DFT results

Formula  Symmetry  Method  Net magnetic moment [μB per atom]
GaZnBa  P-6m2, No. 187  r2SCAN  0.07